[r2SCAN+rVV10] bare Cu(111) slab, full inhibitor layer of butyltrihydroxysilane (bound by Si(nBu)(OH)3 → SiC4H11O3* + ½ H2), 1.48 nm² cell, 5.4 molecules per nm² (remark: some protons have moved): mean O–Cu bond distance between adsorbate and surface = 2.07 angstrom, mean net Bader charge of the largest adsorbed fragment per molecule = -0.65 e, change in cell dipole moment relative to the uninhibited surface, positive with the positive end outward = 0.76 e Å